{"formula": "Na₃Ag₂Cl₅", "sg": "C2/m", "xc": "PET-OMat-S (machine-learned potential)", "ΔHf [eV atom⁻¹]": -1.40}
{"formula": "ordered Mg₀.₅Cd₀.₅ScV", "sg": "Cmmm", "xc": "DFT-PBEsol", "longest V bond length in the first coordination shell [Å]": 2.889}
{"formula": "ordered Hf₀.₂Ti₀.₈N", "sg": "R3̄m", "xc": "BLYP", "calculated electronic band gap [eV]": 0.00}
{"formula": "AgCuAl", "sg": "P3m1", "case": "+1.2% uniaxial strain parallel to [0001]", "xc": "vdW-DF2", "DOS within ~0.2 eV of EF [states/eV per atom]": 0.295, "average vF [10⁵ m/s]": 9.683}
{"formula": "Ga₂Te₅ (digallium pentatelluride)", "sg": "I4/m", "xc": "optB88-vdW", "remark": "doubtful: it includes the strain energy of another functional's geometry", "ΔHf [eV atom⁻¹]": -0.21}
{"formula": "CdSnMgO₃", "sg": "P4mm", "case": "pressure: 2 GPa", "xc": "PBE+D3(BJ)", "volume [Å³ per atom]": 13.7}
{"formula": "Sr₃HfTi₂O₉", "sg": "P4/mmm", "case": "+2.25% [100]/[001] shear strain", "xc": "MACE-MPA-0 (machine-learned potential)", "remark": "doubtful: the cells may differ in a second way, such as a distortion that only some of them made, so their differences needn't come from the stated change", "elastic strain energy [meV/atom]": 0.446}
{"formula": "Sc3Al2N5", "sg": "Immm", "case": "+4.5% shear strain between [100] and [001]", "xc": "DFT (LDA)", "mh* (harmonic average over directions) [m0]": 0.406, "elastic strain energy [meV/atom]": 8.154, "shear component of the stress tensor [GPa]": 5.967}
{"formula": "TaAs (tantalum monoarsenide)", "sg": "P6₃/mmc", "xc": "DFT-PBEsol", "DOS within ~0.2 eV of EF [states/eV per atom]": 0.296, "average vF [10⁵ m/s]": 3.753, "modulus of rigidity (Hill average) [GPa]": 111.3, "Hill-averaged Young's modulus [GPa]": 278.9, "ΔE (vs. I41md phase) [meV/atom]": 79.22}
{"formula": "BaCdAsF", "sg": "P4/nmm", "xc": "DFT-r2SCAN", "calculated lowest direct band-gap energy E_dir [eV]": 1.302}
{"formula": "YLu3Ni4Sb4", "sg": "P-43m", "case": "at 3 GPa", "xc": "optB88-vdW", "calculated electronic band gap [eV]": 0.28}
{"formula": "CoMoGe₂", "sg": "P2₁", "case": "+1% uniaxial strain parallel to [010]", "xc": "DFT-PBEsol", "calculated electronic band gap [eV]": 0.00}
{"formula": "ordered Cd₀.₂₅Zn₀.₇₅O", "case": "free-standing 2D crystal", "xc": "WC", "calculated lowest direct band-gap energy E_dir [eV]": 2.294}
{"formula": "Ga₂S₂Te", "sg": "I4₁md", "case": "-3.6% (001) biaxial strain", "xc": "DFT-PBEsol", "out-of-plane strain normal to (001) [%]": 1.960}
{"formula": "InBGaAl₂As₅", "sg": "R3m", "xc": "PET-OMAD-S (machine-learned potential)", "remark": "without LO-TO splitting", "highest optical phonon frequency at Γ [1/cm]": 614}
{"formula": "Os₂P₃C", "sg": "Pmn2₁", "case": "pressure: 8 GPa", "xc": "DFT-PBE", "volumetric mass density [g/cm³]": 9.907, "mean distance to the closest neighbouring atom [Å]": 2.115, "P-site bond length averaged over the 3 nearest neighbours [Å]": 2.168}